First-principles data

Calculations on Sn at the Σ3 (111)[1-10] symmetric tilt grain boundary in bcc Mo (substituting for Mo 2.9 Å from the boundary plane, one solute atom per 0.69 nm²) with r2SCAN (remark: this method missed its lab check) yield a segregation energy from a substitutional site in bulk Mo (negative if bound) of -0.06 eV.